First-principles data

A neutral antimony-site vacancy in Sc₄SbS₂ in #11 (28-atom cell, from the pure elements) was studied in PET-OMat-S (machine-learned potential), where its formation enthalpy equals 3.00 eV.
HgAlGaTe₂Se₂ in #1 was studied in r²SCAN, where its ΔHf equals -0.56 eV per atom.
the MgPbSnS₃ (112̄0) surface in #156 (5.9 Å film) was studied in HISS, where its theoretical E_gap equals 0.81 eV.
A neutral Hf vacancy (4-fold site) in ScHf2NbO8 in I-4 (24-atom cell) was studied in HSE06, where its theoretical energy gap between occupied and unoccupied states equals 2.141 eV, its net spin magnetization integrated over the cell equals 4 μB and its maximum local spin moment equals 0.828 μB.
GaAl₂AsSb₂ in #119 was studied in PET-OMAD-S+D3(BJ) (machine-learned potential), where its VRH shear modulus G equals 30.17 GPa, its Young's modulus E in the Hill approximation equals 77.43 GPa, its elastic modulus C11 equals 107.0 GPa, its elastic modulus C12 equals 26.56 GPa, its elastic modulus C13 equals 46.07 GPa and its elastic modulus C33 equals 84.55 GPa.
Within MGGAC, CrPt5 in P4/mmm is found to have a density of electronic states g(E) within roughly 0.2 eV on either side of the Fermi level of 1.189 states/eV per atom, a spin polarization around the Fermi energy of 14.82 % and a maximum local spin moment of 3.077 μB.
Within r²SCAN, zinc on the indium site (site 2 of 2) in Rb₄In₂S₅ in #2 (1 in 8) is found to have a net spin magnetization integrated over the cell of 1 μB and a maximum local spin moment of 0.391 μB.
Within HSE06, a neutral cadmium-site vacancy (site 2 of 2) in ordered Cd₀.₇₅Zn₀.₂₅O in #65 (32-atom cell, from the pure elements) (remark: doubtful: it includes the strain energy of another functional's geometry) is found to have a formation enthalpy of 5.12 eV.